First-principles data

r2SCAN+rVV10 predicts that the reaction C=C + HF → C(F)-CH of one molecule with one C=C bond in C$_{96}$H$_{54}$ model of a-C:H at 36 at% H (at one 1.35 Å bond picked for a low transition state, with the attacked C bonded to 3 C, and the double bond's other C to 3 C at angles of 109° and 115° to the bond) (remark: this method missed its lab check on reaction energies; the glass is a bond-switching model) has a Gibbs energy of reaction Δ$_r$G (25 °C, all partial pressures 1 bar) of 0.47 eV, a Gibbs energy of reaction Δ$_r$G (400 °C, all partial pressures 1 bar) of 1.09 eV and a Gibbs energy of reaction Δ$_r$G (900 °C, all partial pressures 1 bar) of 1.89 eV.
DFT-r2SCAN predicts that orthorhombic antipolar ZrO$_2$ (space group No. 61, Pbca) containing yttrium on 6.25% and niobium on 6.25% of its cation sites (no applied stress, one SQS realization with cell contents Zr$_{28}$Y$_2$Nb$_2$O$_{64}$) (remark: not checked against measurements) has a calculated electronic band gap (counting any defect levels) of 3.60 eV.
PBEsol ΔSCF on r2SCAN+rVV10 geometries predicts that an O atom (in CH2O2; bonded to C, and to Si of the surface) of reacted HCOOH (turned into C2H5O2 (with CH3 from the slab, on Si)) on amorphous SiO2 with 2.1 OSiMe3 and 2.1 OH per nm² (coverage 0.69 × 10¹⁴ cm⁻²) (remark: its lab check passed, but had no case like this; one small patch, and a learned potential made the glass; the surface is metastable, as it has a lower form; other products may be lower) has a binding energy E$_b$ of the oxygen 1s level with respect to the vacuum level of the surface without adsorbates (calibrated to one measured line) of 536.68 eV and a binding energy offset of the oxygen 1s photoemission peak from the substrate's own peak of -0.86 eV.
ωB97M-V//ωB97X-D3(BJ) gives gaseous CuCp(thf) (name: (cyclopentadienyl)(tetrahydrofuran)copper) (remark: not checked against measurements; the double hybrid and the other functionals disagree) an adiabatic IP of 6.48 eV.
PBEsol ΔSCF on r2SCAN+rVV10 geometries gives a surface Ta atom (bonded to H and 10 Ta, and to O of the adsorbate; level with the adsorbate-free surface's top heavy atom) beside reacted EtOH (split into C2H5O (on Ta) and H (on Ta)) on pristine tantalum (110) substrate (coverage 0.81 × 10¹⁴ cm⁻²) (remark: other products may be lower) an E$_B$(Ta 4f7/2) (E$_F$ = 0, calibrated to one experimental line) of 22.19 eV and a binding energy offset of the tantalum 4f7/2 photoemission peak from the substrate's own peak of 0.62 eV.
DFT-r2SCAN gives a Ga atom (neighbours O at 1.81, 1.86, 1.87 and 2.00 Å; nearest metal Ga at 2.88 Å; 2.45 Å from the defect) at an O vacancy (charge +2; the missing O was bonded to 1 In and 2 Ga; nearest metals Ga at 2.4 Å, In at 2.5 Å, Ga at 2.9 Å, Ga at 2.9 Å and Ga at 3.3 Å) in amorphous In-Ga-Zn oxide (In:Ga:Zn = 1:4:1) (remark: not checked against measurements; a learned potential made the glass; without the cell's charged background, about 0.2 eV higher per unit of positive charge; with the core hole its sign may differ) an initial-state Ga 1s core-level binding energy shift relative to the Ga average in the defect-free film of 0.90 eV and a defect-induced initial-state shift in the Ga 1s binding energy of the same atom of 0.93 eV.
HISS + one-dimensional multiphonon theory with HSE06 coupling gives Mn on Ga's site in β-Ga2O3 (C2/m) (on the Ga site with 6 O neighbours at a mean 2.00 Å, net spin 3 μB at charge +1 and 4 μB at charge 0) (remark: the host also self-traps holes; such values missed their lab check badly, and real capture can be far faster) a direct nonradiative multiphonon hole capture cross section at T = 300 K, initial charge state 0 of 1.9e-17 cm².
DD-r2SCAN gives a vacancy of O next to interstitial H in bixbyite In2O3 (Ia-3) (net spin 0 μB at charge +3 and 1 μB at charge +2) (remark: one charge is never the lowest (negative U); the pair isn't bound at some charges; the host also self-traps holes; such values missed their lab check) an emission linewidth at 0 K for hole capture by the +2 charge state of 0.41 eV.